HSE03 predicts that a neutral Si-on-Cu antisite in ScRhCuSi2 (space group I-4m2) (25-atom cell) has an electronic density of states near the Fermi level (within about 0.4 eV) of 0.408 states/eV per atom. AM05 gives ordered Ca3Sn0.5Si0.5O (space group P4/mmm, tetragonal) an energy relative to the composition-weighted average of Ca3SnO and Ca3SiO in their Pm-3m forms of 3.196 meV/atom. LAK gives the (100) surface plane of ordered HgSe0.5Te0.5 (space group Pmn21, orthorhombic) (film 13.4 angstroms in thickness) a calculated direct gap Eg,dir of 0.597 eV. HSE12 gives NbNiCuAl (space group F-43m, cubic) an electronic density of states near the Fermi level (within about 0.2 eV) of 0.344 states/eV per atom and a mean Fermi velocity ⟨vF⟩ of 6.136 10⁵ m/s. BEEF-vdW predicts that CdCoC2O6 (space group R-3) (remark: doubtful) has a calculated largest energy gap near the Fermi level of 0.901 eV. DFT-r2SCAN predicts that the (100) surface of YRhBi2 (space group P4/nmm) (6.8 Å film) has a work function φ of 4.04 eV. rVV10 gives TaW3S7Te (space group P1, triclinic) (remark: doubtful) an electronic density of states near the Fermi level (within about 0.4 eV) of 0.310 states/eV per atom. DFT-r2SCAN predicts that a neutral germanium-on-palladium antisite defect (Ge_Pd) in YPdZnGe2 (space group I-4m2, tetragonal) (supercell of 25 atoms) has an electronic density of states near the Fermi level (within about 0.4 eV) of 0.316 states/eV per atom. DFT (LDA) predicts that a neutral scandium-on-germanium antisite defect (Sc_Ge) in YScGe2O7 (space group C2, monoclinic) (supercell of 33 atoms) has a net μ_spin per cell of 1 μ_B and a maximum site-projected spin moment of 0.337 μ_B. PET-OMat-S (machine-learned potential) gives the (100) surface plane of Zr2Al3 (space group Fdd2, orthorhombic) (film 9.6 angstroms in thickness) a specific surface energy of 1.71 J m⁻². SevenNet-l3i5 (machine-learned potential) predicts that Zr2PdAl2 (space group P4/mbm) has a volume of 18.9 Å³/atom. DFT-PBEsol gives the (110) surface plane of Sc2RuCo (space group Fm-3m, cubic) (film 6.6 angstroms in thickness) a specific surface energy of 2.14 J m⁻². DFT-PBEsol gives a rhodium atom occupying a tantalum lattice site (Rh_Ta) in ferroelectric lithium metatantalate (1 in every 8 substituted) a ΔE_sub of 9.04 eV. r²SCAN-L gives Ti2InGa (space group P4/mmm) an electronic density of states near the Fermi level (within about 0.2 eV) of 0.729 states/eV per atom and a mean Fermi velocity ⟨vF⟩ of 3.311 10⁵ m/s. DFT (LDA) predicts that the (100) surface plane of MnAu2Ag (space group I-4m2, tetragonal) (film 4.0 angstroms in thickness) has a specific surface energy of 1.78 J m⁻². r²SCAN+D3(BJ) predicts that a silicon atom occupying an arsenic lattice site (Si_As) (site 1 of 2) in In3As2Sb (space group P63mc, hexagonal) (1 in every 12 substituted) has a ΔE_sub of 1.46 eV. DFT-r2SCAN gives a silver atom occupying a nickel lattice site (Ag_Ni) in D019 Ni3In (doped with 16.7% silver) (remark: doubtful) an electronic density of states near the Fermi level (within about 0.4 eV) of 0.861 states/eV per atom, a spin polarisation of the electronic states near the Fermi level of -16.64 % and a net μ_spin per cell of 0.446 μ_B. DFT-PBEsol predicts that BaY2SeS2 (space group C2/m, monoclinic) has a volume of 24.2 Å³/atom. r²SCAN+rVV10 gives Sc2ZnAl3 (space group P63/mmc, hexagonal) a volume of 17.5 Å³/atom. DFT-PBEsol gives a neutral oxygen vacancy (V_O) (site 2 of 6) in CsP2H3O6 (space group P-1, triclinic) (relative to the pure elements, supercell of 24 atoms) an E_f of 3.76 eV. DFT-HSE06 gives the (101) surface plane of eta-trimanganese dinitride (film 10.9 angstroms in thickness) (remark: not the ground state; doubtful: it includes the strain energy of another functional's geometry) a specific surface energy of 1.37 J m⁻². DFT-r2SCAN predicts that Si4C3Ge (space group Pmn21, orthorhombic) has an electronic density of states near the Fermi level (within about 0.4 eV) of 0.114 states/eV per atom. r²SCAN+SOC gives neutral interstitial hydrogen (H_i) in ScPdZn4 (space group F-43m, cubic) (relative to the pure elements, supercell of 24 atoms) an E_f of 0.71 eV. DFT-PBEsol gives a chlorine atom occupying an oxygen lattice site (Cl_O) (site 2 of 4) in alpha-copper(II) orthovanadate (space group P-1, triclinic) (1 in every 16 substituted) an avg. dopant–NN distance (3 neighbors) of 2.338 Å and a change in average atomic volume of 30.04 %. r²SCAN+D3(BJ) gives a magnesium atom occupying a platinum lattice site (Mg_Pt) in 1T-platinum(IV) selenide (space group P-3m1, trigonal) (doped with 5.56% magnesium) a cell length a of 3.741 Å, a c-axis lattice parameter of 5.117 Å, an avg. dopant–NN distance (6 neighbors) of 2.640 Å and a change in average atomic volume of -1.526 %. HISS gives a (11-20)-oriented slab of LaIrAs2 (thickness ≈ 10 Å, indices referred to the ordered cell) a calculated band gap of 0.00 eV. DFT-r2SCAN gives neutral interstitial silver (Ag_i) in AgSnBi (space group R-3m, rhombohedral) (supercell of 24 atoms) a greatest distance moved by any host atom of 2.183 Å. PBEsol+SOC predicts that Dy2Pd2Cd (space group P4/mbm) has an electronic density of states near the Fermi level (within about 0.2 eV) of 3.256 states/eV per atom, a maximum site-projected spin moment of 4.530 μ_B and a highest atom-resolved orbital moment mL in absolute value of 3.268 μ_B. SOGGA11 predicts that neutral interstitial hydrogen (H_i) in KLaIn2Cl6 (space group R3, rhombohedral) (relative to the pure elements, supercell of 30 atoms) (remark: doubtful: it includes the strain energy of another functional's geometry) has an E_f of 1.97 eV. r²SCAN+rVV10 gives Hf2ReS3Se2Te (space group Cm, monoclinic) a ρ of 7.486 g/cm³, a mean nearest-neighbour distance of 2.527 Å, a cell length a of 18.18 Å, a unit-cell edge length b of 3.387 Å, a c-axis lattice parameter of 6.957 Å and a β (conventional cell) of 106.7 degrees. DFT-PBEsol gives Ce2Pt2In (space group P4/mbm, tetragonal) a volume of 22.2 Å³/atom. DFT-r2SCAN gives the (110) surface plane of RuCuAl2 (space group Fm-3m, cubic) (film 4.2 angstroms in thickness) a work function φ of 4.51 eV.